Q: What does RPBE//rev-vdW-DF2 give for the reaction Ir(Me-amd)(CO)2* → Ir(Me-amd)(CO)* + CO* on Ir(111) precovered with 23.0 B per nm² (1.61 nm² cell, Me-amd: N,N'-dimethylacetamidinate) (remark: the layer has a lower arrangement that the search missed; the surface itself rearranges; the search may have missed a lower arrangement of the layer; the path may rise further; only an estimate, as no saddle converged)?
A: The transition-state energy referenced to the vapor-phase reactant is -1.25 eV.

Q: What does optB88-vdW//rev-vdW-DF2 give for N2H4* → NH2NH* + H* on Ru(0001) precovered with 2.9 tmm nm⁻² (1.02 nm² cell, tmm: trimethylenemethane) (remark: the same calculation in rev-vdW-DF2 missed its lab check on clean surfaces' barriers; any barrier to entering the layer is left out)?
A: The transition-state energy referenced to the vapor-phase reactant is 0.17 eV.

Q: What does rev-vdW-DF2 give for the reaction Rh(cod)(Cp)* → Rh(Cp)* + cod* on Rh(211) precovered with 11.2 H per nm² (1.78 nm² cell, cod: 1,5-cyclooctadiene) (remark: this method missed its lab check on clean surfaces' barriers; DFT didn't follow the whole path)?
A: The transition-state energy referenced to the vapor-phase reactant is -0.60 eV.

Task: estimate the rev-vdW-DF2 result for CH3CH2I* → CH2CH2I* + H* on Mo(110) precovered with 5.3 Br/nm² (1.12 nm² cell) (remark: this method missed its lab check on clean surfaces' barriers; the layer rearranges into a higher form than its reference, and a lower one may exist; any barrier to entering the layer is left out; the saddle is mainly another motion than the bond's breaking; further bonds break past the saddle).
Answer: transition-state energy referenced to the vapor-phase reactant -0.57 eV

Task: estimate the rev-vdW-DF2 result for the reaction Sc(Me-amd)Cp2* → ScCp2* + Me-amd* on Al/Sc-terminated Al3Sc(111) precovered with 10.3 Sc per nm² (2.03 nm² cell, Me-amd: N,N'-dimethylacetamidinate) (remark: this method missed its lab check on clean surfaces' barriers; the barrier may be far too high, as the path may not begin at the reactant's lowest pose).
Answer: transition-state energy referenced to the vapor-phase reactant -3.06 eV

Task: estimate the rev-vdW-DF2 result for the surface reaction SiH3Cl* → SiH2Cl* + H* over MnP-structured RhSi(011), Si-terminated, axes b < a < c, with a preadsorbed F density of 10.1 per nm² (1.58 nm² cell) (remark: this method missed its lab check on clean surfaces' barriers; the layer has a lower arrangement that the search missed; the saddle has no imaginary mode on a rigid slab; the surface itself rearranges; counts from the reactant's rearranged layer; may include a further rebuilding of the surface; any barrier to entering the layer is left out; the saddle is mainly another motion than the bond's breaking).
Answer: transition-state energy referenced to the vapor-phase reactant -0.48 eV

Q: What does r2SCAN+rVV10//rev-vdW-DF2 give for the reaction Co(acac)3* → Co(CH3C(O)CHC(CH2)O)(acac)2* + H* on Co/Si-terminated CoSi(100) precovered with 3.8 I per nm² (1.56 nm² cell, acac: acetylacetonate) (remark: the same calculation in rev-vdW-DF2 missed its lab check on clean surfaces' barriers; the search may have missed a lower arrangement of the layer; any barrier to entering the layer is left out; the slab's lower magnetic state isn't used)?
A: The transition-state energy referenced to the vapor-phase reactant is -0.49 eV.

Task: estimate the rev-vdW-DF2 result for Si3H8(a) → SiH3SiHSiH3(a) + H(a) on Si-terminated t-WSi2(112) predosed to a coverage of 8.0 Cl atoms/nm² (1.24 nm² cell) (remark: this method missed its lab check on clean surfaces' barriers; the layer has a lower arrangement that the search missed; the surface itself rearranges; counts from the reactant's rearranged layer; the top may be too high, as its layer is in a higher form than the reactant's; may include a further rebuilding of the surface).
Answer: transition-state energy referenced to the vapor-phase reactant 1.09 eV and transition-state energy relative to that on the clean surface, both referenced to the gas phase 1.32 eV

Task: estimate the optB88-vdW//rev-vdW-DF2 result for SiH3Cl(a) → SiH3(a) + Cl(a) on Si-terminated t-MoSi2(112) predosed to a coverage of 6.5 Br atoms/nm² (1.24 nm² cell) (remark: the same calculation in rev-vdW-DF2 missed its lab check on clean surfaces' barriers; the layer has a lower arrangement that the search missed; the barrier may be too high, as the path starts above the reactants' lowest state; the surface itself rearranges; the layer rearranges into a higher form than its reference, and a lower one may exist).
Answer: transition-state energy referenced to the vapor-phase reactant 1.67 eV and transition-state energy relative to that on the clean surface, both referenced to the gas phase 1.65 eV

Task: estimate the optB88-vdW//rev-vdW-DF2 result for the reaction Ni(Me-amd)2* → Ni(Me-amd)* + Me-amd* on Ni/Si-terminated NiSi(111) precovered with 7.8 Ni per nm² (1.54 nm² cell, Me-amd: N,N'-dimethylacetamidinate) (remark: the same calculation in rev-vdW-DF2 missed its lab check on clean surfaces' barriers; the saddle has no imaginary mode on a rigid slab).
Answer: transition-state energy referenced to the vapor-phase reactant -4.37 eV and transition-state energy relative to that on the clean surface, both referenced to the gas phase 0.38 eV

Task: estimate the rev-vdW-DF2 result for the reaction Ti(N(CH3)2)4* → Ti(CH3NCH2)(N(CH3)2)3* + H* on Si-terminated C54-TiSi2(111) precovered with 8.8 Cl per nm² (1.82 nm² cell) (remark: this method missed its lab check on clean surfaces' barriers; the layer has a lower arrangement that the search missed; the surface itself rearranges; the layer rearranges into a higher form than its reference, and a lower one may exist; may include a further rebuilding of the surface).
Answer: transition-state energy referenced to the vapor-phase reactant 0.84 eV

Q: What does r2SCAN+rVV10//rev-vdW-DF2 give for the reaction Co(EtCp)2* → Co(EtCp)* + (EtCp)* on Si-terminated CoSi2(111) precovered with 8.1 H per nm² (1.49 nm² cell) (remark: the same calculation in rev-vdW-DF2 missed its lab check on clean surfaces' barriers; the layer has a lower arrangement that the search missed; any barrier to entering the layer is left out; the saddle is mainly another motion than the bond's breaking)?
A: The transition-state energy referenced to the vapor-phase reactant is -0.07 eV.